Calculated properties

rVV10 run on C6H8B2Te4 (space group P-1) finished: m_e* = 1.22 m₀